First-principles data

With DFT-r2SCAN, we obtain for LiAcNH (P4/nmm) an energy above hull of 0.0 meV/atom, a cohesive energy of 3.97 eV/atom, a density of 7.17 g/cm³ and a formation energy with spin-orbit coupling of -0.916 eV/atom.
With DFT-r2SCAN, we obtain for SrCaCd₂F₈ (I4̄m2) a distance to the next valence band of 0.00 eV.
Calculations on K₂Al₂O₃F₂ (C2/m) with DFT-r2SCAN yield an elastic constant (C11) of 129 GPa, an elastic constant (C12) of 12.5 GPa, an elastic constant (C13) of 21.0 GPa, an elastic constant (C22) of 92.0 GPa, an elastic constant (C23) of 32.6 GPa and an elastic constant (C33) of 66.8 GPa.
With DFT-r2SCAN, we obtain for HfZrGa6 (P4/mmm) a unscreened plasma energy of free electrons of 7.68 eV, a lowest plasmon of 15.17 eV, a plasmonic quality −ε1/ε2 at 633 nm of 0.49, a sunlight absorbed by an opaque piece of 29 %, a daylight through a 10 nm film of 24 % and a width of hyperbolic range of 0.00 eV.
With DFT-r2SCAN, we obtain for Pt2ScO6 (P-31m) a site moments (Pt) of 0.15 μB and a site moments (O) of 0.10 μB.
Calculations on Sc₃Al (Pm3̄m) with DFT-r2SCAN yield a mean spins with what they induce (Sc) of 0.59 μB.
Calculations on La2YPt4Ge3 (P-4m2) with DFT-r2SCAN yield a unscreened plasma energy of free electrons of 3.47 eV, a least unscreened plasma energy over polarisations of 3.22 eV, a lowest plasmon of 13.77 eV, a sunlight absorbed by an opaque piece of 49 %, a daylight through a 10 nm film of 33 % and a width of hyperbolic range of 0.00 eV.
Calculations on Sr₂Pt₆SbAs (Pmmn) with DFT-r2SCAN yield a plasma frequency of 3.94 eV, a rms Fermi velocity of 5.91 ×10⁵ m/s, a resistivity times mean free path of 21.0 ×10⁻¹⁶ Ω m², a lowest plasma frequency of 3.21 eV, a highest plasma frequency of 4.36 eV and a resistivity times mean free path along best axis of 18.1 ×10⁻¹⁶ Ω m².
With r²SCAN+rVV10, we obtain for CsZrSe₂F (P2₁/m) a nearest neighbours (Zr–F) of 1.99 Å, a nearest neighbours (Zr–Se) of 2.63 Å and a nearest neighbours (Cs–F) of 2.88 Å.
With DFT-r2SCAN, we obtain for the 193Ir Mössbauer spectrum of Sc₂Ir₂Ga (Immm) an isomer shift against Ir metal (Ir) of 1.32 mm/s.
Calculations on BaNiUS₄ (P1̄) with DFT-r2SCAN yield a net magnetic moment of 0.0 μB/atom.
With DFT-r2SCAN, we obtain for RhIrO₄ (Cmmm) a Neel temperature of 38 K, a mean field temperature of 43 K, a Curie Weiss temperature of 13 K, a magnon bandwidth of 78 meV, a fastest magnon speed of 19 km/s and a slowest magnon speed of 15 km/s.